DFT results

Formula; Symmetry; Functional; Result
tetragonal CeCo2Al6; P4/mmm; r2SCAN; net magnetization 0.05 μB/atom
orthorhombic RbCuSb2Se3S; Cmcm; r²SCAN+rVV10; "density 5.32 g cm⁻³; cohesion energy 3.24 eV/atom"
monoclinic Eu3PI3; Cc; r²SCAN+U, with Eu²⁺ and U = 5 eV; r2SCAN+U band gap including 4f electrons 1.81 eV
cubic Rb2OsSbO6; Fm-3m; r2SCAN; formation energy from the elements -1.39 eV/atom
orthorhombic YNiAl2; Cmcm; r2SCAN; "density 4.72 g cm⁻³; energy relative to the most stable decomposition products -43 meV/atom; cohesion energy 4.67 eV/atom; density of states at the Fermi energy 0.38 per eV per atom"
orthorhombic MnICl; Pmm2; r²SCAN+U; computed smallest direct gap 3.25 eV
monoclinic Na2Fe2TeSe3; C2; r2SCAN; "maximal altermagnetic spin-splitting energy 0.39 eV; avg. altermagnetic splitting ΔE_avg 0.080 eV; energy of the lowest non-altermagnetic order relative to the lowest altermagnetic order 64.3 meV per magnetic atom"
rhombohedral Rb2Mn3F6; R-3m; r²SCAN+U; computed smallest direct gap 1.50 eV